PET-OMAD-S (machine-learned potential) run on cubic Cu1 Ge1 Sn1 (space group F-43m) finished: B_0 = 77 GPa